Computed values

Calculations on ZrO$_2$ (space group P4$_2$/nmc, #137) (tetragonal structure, in tension along [110], other stresses relaxed) with r2SCAN yield a Zr-O bond length (most elongated bond of this type) under a tensile strain of 0% of 2.399 Å, a Zr-O bond length (most elongated bond of this type) under a tensile strain of 1% of 2.403 Å and a Zr-O bond length (most elongated bond of this type) under a tensile strain of 2.5% of 2.416 Å.
With r2SCAN, we obtain for BN in the cubic F-43m structure with 6.25% of the B atoms replaced by Sn (5.3×10²¹ cm⁻³) (periodic array of neutral dopants, at the undoped r2SCAN lattice, no spin-orbit coupling) (remark: not checked against measurements) an E$_F$ − E$_{CBM}$ of the pure host at equal electron concentration with a homogeneous compensating background charge of 1.132 eV.
Calculations on InMe3 adsorbed on α-cristobalite SiO2(101) with 4.9 Si-H per nm² (coverage 0.61 per nm², intact) with RPBE-D3//r²SCAN+rVV10 (remark: not checked against measurements) yield an electronic adsorption energy ΔE$_{ads}$, exothermic negative of -0.46 eV.
Calculations on the reaction Mg* + F* + SiCl4(g) → MgCl* + SiFCl3(g) at a top Mg atom (originally bonded to 3 O and 3 F) on fluorinated MgO(111), with 13.1 F per nm² (1.22 nm² cell) with HSE06-D3(BJ)//r²SCAN+rVV10 (remark: not checked against measurements) yield a ΔE$_{rxn}$ for the ligand-uptake step of 0.07 eV.
With transition-state theory on RPBE//r²SCAN+rVV10, we obtain for the reaction GeH3Cl(g) → GeH3* + Cl* (dissociative adsorption; GeH3 goes to the Si rest atom and Cl to the Si adatom) at an adatom and the nearest rest atom (bare Si and bare Si) on clean Si(111)-2×2 with adatoms (1.54 nm² cell) (remark: r2SCAN+rVV10 missed its lab check on barriers) a common logarithm of the barrier-crossing frequency per free site, in s⁻¹, from the gas at 1 Torr and 400 °C of -3.1, a common logarithm of the barrier-crossing frequency per free site, in s⁻¹, from the gas at 1 Torr and 600 °C of -1.8, a common logarithm of the barrier-crossing frequency per free site, in s⁻¹, from the gas at 1 Torr and 800 °C of -0.9 and a common logarithm of the barrier-crossing frequency per free site, in s⁻¹, from the gas at 1 Torr and 1000 °C of -0.3.
Calculations on the N-for-O substitution in amorphous Ga-Zn oxide with 2 Ga to every 1 Zn (at an O site originally bonded to Ga at 1.80 Å, Ga at 1.84 Å, Zn at 2.13 Å) with r2SCAN (remark: a learned potential made the glass; not checked against measurements, and a related check on crystals missed; a single hole may be bound too weakly; one site in one model; includes a lasting rearrangement of the glass) yield a transition level ε(+1/0) measured down from the CBM of 1.21 eV, a transition level ε(0/−1) measured down from the CBM of 0.93 eV, a transition level ε(+1/0) measured from the VBM of 0.44 eV and a transition level ε(0/−1) measured from the VBM of 0.73 eV.
Calculations on hydrolysis of the Si–O bond in the SiO$_2$ cluster model SiF$_3$-OSiH$_3$ by H2O in aqueous solution (6 further explicit waters, in pure water, associative path) with ωB97M-V/SMD//B3LYP-D4 (remark: this method missed its lab check) yield a ΔE$_{elec}$ of the reactant complex vs. separated reactants of -25.6 kJ mol⁻¹, an electronic energy change from the separated reactants to the first intermediate (adduct) of -48.1 kJ mol⁻¹, an electronic energy change from the isolated reactants to transition state 2 (hydrogen transfer) of -50.4 kJ mol⁻¹, an INT2 (adduct) electronic energy relative to infinitely separated reactants of -64.4 kJ mol⁻¹ and an electronic energy change from the isolated reactants to the product complex of -52.2 kJ mol⁻¹.
With rev-vdW-DF2//r²SCAN+rVV10, we obtain for the reaction Hf(NH2)3* + F* → Hf vacancy + HfF(NH2)3(g) at a top Hf atom (originally bonded to 6 F) on HfF4(100) (1.52 nm² cell) (remark: not checked against measurements) an energy cost of releasing the etch product from the surface into the gas phase of 3.80 eV.
With PBEsol on HSE06 geometries, we obtain for interstitial H (charge 0; spin moment 1 μB; 0.6 Å into the amorphous SiO2 from the interface; nearest its centre are H at 0.0 Å, Si at 1.5 Å and O at 2.5 Å) in a stack of SiO2 on Si0.75Ge0.25(001) strained to Si (remark: atoms' shifts narrowly missed their lab check; one small model of the interface; the alloy is an ordered stand-in; includes a wider rearrangement of the stack) a defect-induced initial-state O 1s core-level shift for one atom 3.6 Å from the defect center of 0.03 eV and a defect-induced initial-state Si 2p core-level shift for one atom 3.6 Å from the defect center of 0.09 eV.
Calculations on an O atom (neighbours Ga at 1.87 Å (which has 4 O), Ga at 1.89 Å (3 O), Ga at 1.92 Å (5 O); 3.05 Å from the defect) at an O vacancy with one H 2.5 Å away (charge 0; as H on metal; the missing O was bonded to 1 In and 3 Ga; the metals nearest to the vacant site are Ga at 1.8 Å, Ga at 2.0 Å, Ga at 2.3 Å, In at 2.6 Å and Ga at 3.2 Å) in amorphous In-Ga oxide (In:Ga = 1:2) with HSE06 on r²SCAN geometries (remark: a learned potential made the glass; this form is never the stable one in HSE06) yield an integrated s spin density within the atom's PAW sphere of 0.005 electrons and a p contribution to the atom's net spin in its projector augmented-wave (PAW) sphere of 0.039 electrons.
With PBE0-D3(BJ) on r²SCAN+rVV10 geometries, we obtain for the reaction Si-O + HF → Si-F + H-O of one molecule with one Si-O bond in vitreous CaMgSi$_2$O$_6$ (at one 1.67 Å bond picked as typical, with the attacked Si bonded to 4 O, and the leaving O to 2 Si and 1 Ca at angles of 88° and 111° to the bond) (remark: a learned potential made the glass) a computed zone-center band gap of the bare supercell before adding the molecule of 6.69 eV, a computed HOMO–LUMO gap of the reactant-complex cell at Γ of 6.67 eV, a computed HOMO–LUMO gap of the transition-state cell at Γ of 6.72 eV and a computed zone-centre energy gap of the cell at the product geometry of 6.73 eV.
Calculations on CH$_3$F adsorbate on Al/Cu-terminated η2-CuAl(001) slab (axes b < c < a) with detailed balance with unit sticking on rev-vdW-DF2 (remark: this method missed its lab check on binding energies) yield a log10 of the rate constant for desorption in s⁻¹ at 200 °C of 11.6, a log10 of the rate constant for desorption in s⁻¹ at 300 °C of 12.0 and a log10 of the rate constant for desorption in s⁻¹ at 400 °C of 12.4.
Calculations on Sr on B's site in zinc-blende BP (space group F-43m) with r2SCAN yield a Bader charge of the Sr atom in charge state +1 of 1.21 e, a Bader charge of the Sr atom in charge state 0 of 1.21 e and a Bader charge of the Sr atom in charge state -1 of 1.21 e.
Calculations on a Zn atom (bonded to 4 O; 2.37 Å from the defect) at interstitial H (charge -1; as a hydroxyl; nearest metals Zn at 2.4 Å, Zn at 2.4 Å, Zn at 2.5 Å, Ga at 2.6 Å and Zn at 2.8 Å) in a-GaZnO (Ga:Zn = 1:5) with LAK on r²SCAN geometries (remark: such values missed their lab check; a learned potential made the glass; metals trap two of the electrons, and in HSE06 such forms are almost never as stable as charge +1) yield a C_Q(⁶⁷Zn) of 30.5 MHz.
With r²SCAN molecular dynamics, we obtain for the O knock-on in InGaZnO$_4$ (layered, Ga/Zn-ordered structure, axes b < a < c, bonded to 1 Ga and 3 In, 182-atom cell at 0 K, kicked along [-0.05 1 0.05], 39° from pointing at a bonded neighbour, on a line that passes 0.5 Å from the O atom 3.3 Å ahead) (remark: not checked against measurements; may depend on the k-points and the cell's size) a stored defect energy after relaxation (15.7 eV PKA) of 6.08 eV and a stored defect energy after relaxation (17.2 eV PKA) of 6.08 eV.
Calculations on gaseous InCl2(hfac) (name: dichloro(hexafluoroacetylacetonato)indium) with binary-encounter-Bethe (BEB) theory on G0W0 levels//ωB97X-D3(BJ) (remark: not checked against measurements) yield an E(σ$_{max}$) for electron-impact ionization of 97 eV.
With HSE06-D3(BJ)//r²SCAN+rVV10, we obtain for the vacancy left by removing a top Fe atom (originally bonded to 5 F) and 3 F on FeF3(01-12) at its fivefold site (1.33 nm² cell) (remark: not checked against measurements) a change in energy once the other metal atoms can change sites of -0.43 eV.
Calculations on Si-Si bond breaking in SiH-Si by HF$_2$⁻/NH$_4$⁺ in water, corner site, ten-atom Si cage with H termination, (111)-face cluster model (3 further explicit waters, etchant at 1 mol/L, its parts already together, associative path) with r²SCAN-D4/SMD//B3LYP-D4 (remark: this method missed its lab check) yield a reactant-complex free energy at 25 °C, referenced to the free reactants of 31.4 kJ mol⁻¹, a G$_{rel}$ of the 1st TS (Si–F formation with 2-fold H transfer, 25 °C, separated reactants as reference) of 74.7 kJ mol⁻¹, a G(first intermediate, adduct) − G(separated reactants) at 25 °C of 71.3 kJ mol⁻¹, a ΔG(separated reactants → Int2) at 25 °C, with the bond cleaved and a new substituent on the central atom of 109.8 kJ mol⁻¹, a Gibbs free energy of TS3 (2 H transfers) relative to the separated reactants at 25 °C of 112.2 kJ mol⁻¹ and a Gibbs free energy of the product complex relative to the separated reactants at 25 °C of -24.0 kJ mol⁻¹.
Calculations on In on P's site near the interface of Al2O3 on In-terminated InP(001) (1.1 Å into the InP from interface 2, the lower cation-terminated (001) face of InP against Al2O3, at a site bonded to 4 In) with HSE06 (remark: one site in one model; a metastable level; includes a wider rearrangement of the stack; this method missed its lab check) yield a vertical transition level relative to the valence band maximum of InP, q = +3 → +2 of 0.54 eV, a relaxation energy after the vertical transition from charge +3 to +2 of 0.45 eV, a vertical transition level relative to the valence band maximum of InP, q = +2 → +3 of -0.12 eV, a relaxation energy after the vertical transition from charge +2 to +3 of 0.22 eV and a total mass-weighted displacement, +3/+2 of 4.6 amu^½ Å.
With r2SCAN, we obtain for an extra Pd atom in hydrogenated amorphous silicon nitride (SiN:H) with 20% H (Fermi level at mid-gap) (remark: not checked against measurements; the glass is a bond-switching model; the guest binds to a flaw of the glass in some cells) a minimum-energy charge state q of 0.00 e.
Calculations on an Al atom (bonded to 3 O at 1.72 to 1.82 Å and 1 N at 1.90 Å; bonded to the added N; 0.6 Å into the amorphous InGaZn4O7 from the interface) at an O vacancy with added N (charge -1; 0.9 Å into the amorphous InGaZn4O7 from the interface) in a stack of amorphous Al$_2$O$_3$ on an amorphous InGaZn$_4$O$_7$ substrate with PBEsol ΔSCF on HSE06 geometries (remark: atoms' shifts narrowly missed their lab check; one small model of the interface; the frozen core made Al's shifts 12% off in test molecules; includes this model's interface dipole) yield an E$_B$ − ⟨E$_B$⟩ for Al 2p (average taken inside the amorphous Al$_2$O$_3$ without the defect) of -1.07 eV, an Al 2p initial-state shift with respect to the average binding energy in the interior of the amorphous Al$_2$O$_3$ without the defect of -0.74 eV and an Al 2p final-state shift, referenced to the mean peak position in the interior of the pristine amorphous Al$_2$O$_3$ of -0.33 eV.
With r²SCAN+rVV10 on rescaled rev-vdW-DF2 geometries, we obtain for Sc substituted for one N atom 2.1 Å below the TiN(100) surface (Sc relaxes off the site) (remark: the same calculation in rev-vdW-DF2 missed its lab check on pure metals; run without spin, though it may be magnetic; metastable, as a structure with a displaced host atom lies over 1 eV lower) a substitution energy of Sc for N, Sc from solid Sc, N returned to gaseous NH$_3$ minus 3/2 H$_2$ of 10.89 eV and an energy of segregation from the corresponding site 4.3 Å deep to this site (negative if favorable) of 0.29 eV.
Calculations on Be on B's site next to a vacancy of N in h-BN (space group P63/mmc) (at the measured lattice, charge -2, atom: N with 2 B at 1.40 to 1.41 Å and 1 Be at 1.60 Å, 1.6 Å from the defect) with HSE06 ΔSCF on r²SCAN geometries (remark: such values missed their lab check) yield a N 1s core-level shift (CLS) referenced to the ideal bulk crystal of -3.32 eV.
With ωB97X-D3(BJ), we obtain for gaseous MgCp(iPr) (name: (cyclopentadienyl)(isopropyl)magnesium) a Hirshfeld partial charge on magnesium of 0.53 e, a Hirshfeld charge on the Cp ligand of -0.21 e and a total Hirshfeld charge of the CH(CH₃)₂ moiety of -0.31 e.
With r²SCAN ΔSCF on r²SCAN+rVV10 geometries, we obtain for a C atom (bonded to H, 2 C and Ru; one of 3 alike) of intact adsorbed (benzene)(1,3-cyclohexadiene)ruthenium on uncovered (110) face of molybdenum (coverage 0.89 per nm²) (remark: its lab check passed, but had no case like this; partly dissociated, with a bond stretched by over 18%; a charge-transfer final state, so the main line may lie higher) a C 1s BE (vs. E$_F$, one-point calibration to experiment) of 284.35 eV.
With HSE06, we obtain for self-trapped holes (a peroxide at charge +2) in amorphous Ga-Zn oxide (Ga:Zn = 5:1) (Fermi level at the conduction band minimum, against the perfect film) (remark: a learned potential made the glass; not checked against measurements, and a related check on crystals missed) a site-to-site scatter (1σ) in formation energy at the VBM, charge +2 of 0.23 eV.
Calculations on the reaction Si-O + H2 → Si-H + H-O of one molecule with one Si-O bond in vitreous La$_2$Si$_2$O$_7$ (at one 1.63 Å bond picked for a low transition state, with the attacked Si bonded to 4 O, and the leaving O to 1 Si and 2 La at angles of 99° and 124° to the bond, in the product) with r²SCAN+rVV10 (remark: a learned potential made the glass; other bonds change too) yield a leaving-group distance d(Si–O_lg) at the attacked Si of 2.94 Å, a distance between the attacked Si and the attacking H of the molecule of 1.52 Å, a H–H separation between the attacking and transferring atoms of the molecule of 3.64 Å and a r(leaving O···transferred H) of 0.98 Å.
Calculations on the step in which adsorbed cyclo[C(CHCH$_3$)CHCHCHCH] gives up H to the mixed Ni/Si-terminated NiSi(010) surface (axes b < a < c), leaving cyclo[C(CHCH$_2$)CHCHCHCH]* with harmonic transition-state theory on RPBE//rev-vdW-DF2 yield a log10(k$_f$/s⁻¹) at 200 °C of -2.9, a log10(k$_f$/s⁻¹) at 300 °C of -0.2, a log10(k$_f$/s⁻¹) at 400 °C of 1.7, a log10 of the reverse rate constant in s⁻¹ at 300 °C, per site at unit coverages of 0.4 and a log₁₀ of the surface reaction probability per collision from the gas phase at 300 °C of -7.2.
Calculations on Ta substituting for Al at the Σ3 (111)[1-10] symmetric tilt grain boundary in CsCl-type RuAl (3.24 solute atoms per nm²) with r2SCAN (remark: the solute's site lies off the boundary plane) yield a shortest tantalum-ruthenium distance of 2.59 Å, a shortest tantalum-aluminum distance of 3.02 Å, a net atomic charge of the Ta solute from Bader analysis of 1.38 e and a grain boundary expansion relative to the clean boundary, measured along the boundary normal of 0.12 Å.
With HSE06, we obtain for a $\mathrm{Ag_{Ga}}$ center in monoclinic Ga$_2$O$_3$ (charge 0, spin 1, on the Ga site with 6 O at a mean 2.00 Å, about Cs symmetry, nucleus: Ga with 4 O at 1.83 to 1.86 Å, 3.36 Å from the atom with the most spin, mean of 2 alike) (remark: the isotropic part lacks core polarization) a smallest-magnitude principal value of the ⁶⁹Ga hyperfine tensor of -8.36 MHz, a gallium-69 hyperfine parameter along the principal axis of second-strongest coupling of -11.1 MHz and a ⁶⁹Ga A-tensor eigenvalue of largest magnitude of -11.9 MHz.
With HSE06 on r²SCAN geometries, we obtain for an In atom (bonded to 5 O; 3.67 Å from the defect) at an O vacancy with one H 2.7 Å away (charge -1; as H on metal; the missing O was bonded to 3 In and 1 Zn; the metals nearest to the vacant site are In at 1.5 Å, In at 2.1 Å, Zn at 2.2 Å, In at 2.4 Å and In at 3.7 Å) in a-InZnO (In:Zn = 2:1) (remark: such values missed their lab check, which had only other elements; a learned potential made the glass; it may ionize in a larger cell; metals trap two of the electrons, and in HSE06 such forms are almost never as stable as charge +1) a ¹¹⁵In quadrupole coupling C_Q (eQV_zz/h) of 229 MHz.
With ωB97M-V//r²SCAN+rVV10, we obtain for the reaction Sc* + 3 F* + 2 HBr(g) → Sc vacancy + ScFBr2(g) + 2 HF(g) at a top Sc atom (originally bonded to 6 F) on ScF$_3$(100) surface at a six-coordinate site (1.62 nm² cell) (remark: r2SCAN+rVV10 missed its lab check on which materials etch; includes a rearrangement of the surface; the vacancy's form may be peculiar to r2SCAN+rVV10) an overall reaction energy, normalized per atom removed of 4.78 eV.